DFT results

## Ca$_5$Ru$_2$N$_6$ (No. 15)
r2SCAN results
Ru–N nearest-neighbor distance: 1.83 Å
Ca–N nearest-neighbor distance: 2.34 Å

## K$_3$Li$_2$CdF$_9$ (No. 164)
r2SCAN results
Li–F nearest-neighbor distance: 1.92 Å
Cd–F nearest-neighbor distance: 2.08 Å
K–F nearest-neighbor distance: 2.75 Å

## CsTlFe2Br8 (P-1)
r²SCAN+U+rVV10 results
Fe–Br nearest-neighbor distance: 2.34 Å
Tl–Br nearest-neighbor distance: 3.27 Å
Cs–Br nearest-neighbor distance: 3.55 Å

## Mn$_3$VSe$_8$ (No. 166)
r²SCAN+rVV10 results
Mn–Se nearest-neighbor distance: 2.48 Å
V–Se nearest-neighbor distance: 2.50 Å

## RuZnGe$_4$ (No. 140)
r2SCAN results
Ru–Zn nearest-neighbor distance: 2.53 Å
Ge–Ge nearest-neighbor distance: 2.57 Å

## BaRuTeO$_6$ (No. 149)
r2SCAN results
Te–O nearest-neighbor distance: 1.95 Å
Ru–O nearest-neighbor distance: 2.00 Å
Ba–O nearest-neighbor distance: 2.71 Å

## La$_4$BiTe$_2$Se (No. 10)
r²SCAN+rVV10 results
La–Se nearest-neighbor distance: 3.09 Å
La–Te nearest-neighbor distance: 3.20 Å
La–Bi nearest-neighbor distance: 3.22 Å

## Hf$_2$Cr$_3$Al (No. 166)
r2SCAN results
Cr–Cr nearest-neighbor distance: 2.60 Å
Cr–Al nearest-neighbor distance: 2.63 Å
Hf–Cr nearest-neighbor distance: 3.03 Å